Calculations on dimorphite (As4S3) (at 0.5 GPa) with HSE06+D3 yield a longest S bond length in the first coordination shell of 2.236 Å and a volumetric change of -6.812 %.